AuCuSn2 (P-3m1), (10-10) surface, 7.5 Å film | DFT-PBEsol (remark: doubtful: it includes the strain energy of another functional's geometry) | specific surface energy: 0.9 J m-2
Ga4CO4 (Cmc21) | DFT-PBEsol | crystallographic density Dx: 4.803 g/cm^3 | nearest-neighbor distance averaged over all atoms: 1.879 Å | lattice parameter along the a axis: 5.965 Å | b: 8.787 Å | cell length c: 9.365 Å | Ga–neighbour distance averaged over the 4 closest atoms: 1.907 Å